DFT results

Crystal & Case & Method & Remark & Result \\
\hline
SiO2/Si0.5Ge0.5(001) strained to Si & O atom (bonded to 2 Si at 1.65 Å with an angle of 127°; 2.5 Å from the defect's centre; 1.4 Å into the Si0.5Ge0.5 from the interface) at interstitial H (charge 0; spin moment 1 μB; 0.6 Å into the amorphous SiO2 from the interface) in a stack & PBEsol ΔSCF on HSE06 geometries & atoms' shifts narrowly missed their lab check; one small model of the interface; the alloy is an ordered stand-in; the mean of any spin-split line; includes a wider rearrangement of the stack; includes this model's interface dipole & core-level O 1s binding-energy shift (relative to the mean line inside the amorphous SiO2 without the defect) -1.31 eV \\
Al2O3 on InGaZnO4 (both amorphous) & O atom (bonded to 1 H at 0.99 Å and 2 Al at 1.77 to 1.99 Å; bonded to the added H; 4.1 Å into the amorphous Al2O3 from the interface) at an O vacancy with added H (charge +3; 3.4 Å into the amorphous Al2O3 from the interface) in a stack & PBEsol ΔSCF on HSE06 geometries & atoms' shifts narrowly missed their lab check; one small model of the interface; includes a wider rearrangement of the stack; atoms move off their sites; the passivant doesn't stay bonded at the defect & core-level O 1s binding-energy shift (relative to the mean line inside the amorphous Al2O3 without the defect) 1.36 eV; initial-state part of the O 1s shift (relative to the mean line inside the amorphous Al2O3 without the defect) 1.12 eV; final-state (screening) part of the O 1s shift (relative to the mean line inside the amorphous Al2O3 without the defect) 0.24 eV \\
amorphous HfO2 between W(110) electrodes with 6.2 more O per nm² & O atom (bonded to 4 Hf at 2.08 to 2.50 Å; 2.6 Å from the defect's centre; 3.7 Å into the amorphous HfO2 from the electrode's outer plane) at interstitial O (1.4 Å outside the electrode's outer plane) in a stack & PBEsol ΔSCF on r²SCAN geometries & atoms' shifts narrowly missed their lab check; one small model of the interface; the stack has a lower, rebuilt form & core-level O 1s binding-energy shift (relative to the same atom without the defect) 0.03 eV; initial-state part of the O 1s shift (relative to the same atom without the defect) -0.07 eV; final-state (screening) part of the O 1s shift (relative to the same atom without the defect) 0.10 eV \\
La-incorporated HfO2/SiO2 on Si(001) & O atom (bonded to 2 Hf at 2.00 to 2.01 Å and 1 La at 2.32 Å; 4.9 Å from the defect's centre; 2.3 Å into the amorphous HfO2 from the SiO2/HfO2 interface nearest the channel's upper face) at an O vacancy with added H (charge +1; at the SiO2/HfO2 interface nearest the channel's upper face) in a stack & HSE06 ΔSCF & atoms' shifts narrowly missed their lab check; one small model of the interface; includes a wider rearrangement of the stack; atoms move off their sites; includes this model's interface dipole & core-level O 1s binding-energy shift (relative to the mean line inside the amorphous SiO2 on the channel's upper face without the defect) -2.34 eV \\
amorphous Ga2O3 & O atom (neighbours Ga at 1.77 Å (which has 4 O), Ga at 1.78 Å (4 O); 1.89 Å from the defect) at an O vacancy (charge +2; the missing O was bonded to 3 Ga; nearest metals Ga at 2.4 Å, Ga at 2.7 Å, Ga at 2.8 Å, Ga at 3.0 Å and Ga at 3.0 Å) & LAK ΔSCF on r²SCAN geometries & not checked against measurements; a learned potential made the glass; without the cell's charged background, about 0.2 eV higher per unit of positive charge & core-level O 1s binding-energy shift (relative to its element's mean in the defect-free film) -1.13 eV \\
HfO2 on InGaZnO4 (both amorphous) & O atom (bonded to 3 Hf at 2.05 to 2.19 Å; 5.4 Å from the defect's centre; 4.1 Å into the amorphous HfO2 from the interface) at an O vacancy with added 2 F (charge 0; 0.8 Å into the amorphous HfO2 from the interface) in a stack & r²SCAN ΔSCF on HSE06 geometries & atoms' shifts narrowly missed their lab check; one small model of the interface; includes a wider rearrangement of the stack; atoms move off their sites & core-level O 1s binding-energy shift (relative to the mean line inside the amorphous HfO2 without the defect) -0.52 eV \\
HfO2 on In3GaZn2O8 (both amorphous) & O atom (bonded to 1 Zn at 1.98 Å, 1 Hf at 2.01 Å and 1 In at 2.11 Å; 6.5 Å from the defect's centre; 0.7 Å into the amorphous In3GaZn2O8 from the interface) at an O vacancy with added 2 H (charge +4; 0.3 Å into the amorphous In3GaZn2O8 from the interface) in a stack & r²SCAN ΔSCF on HSE06 geometries & atoms' shifts narrowly missed their lab check; one small model of the interface; includes a wider rearrangement of the stack; the passivant doesn't stay bonded at the defect & core-level O 1s binding-energy shift (relative to the same atom without the defect) 0.67 eV \\
Si(100)-(2×1), with one OH and one H on each dimer, and every OH on the same side of the row & O atom (in a molecule with no bond to the surface; bonded to C; accepting an H bond from O) of intact adsorbed CF3COOH, coverage 0.85 per nm² & r²SCAN ΔSCF on r²SCAN+rVV10 geometries & not checked against measurements; the surface is metastable, as it has a lower form; at best metastable, as a reacted form is lower; less sure, as electrons probably drifted into a level that the hole pulls down & core-level O 1s binding-energy shift (relative to O bonded to C in gaseous CF3COOH) -2.05 eV; final-state (screening) part of the O 1s shift (relative to O bonded to C in gaseous CF3COOH) -1.74 eV \\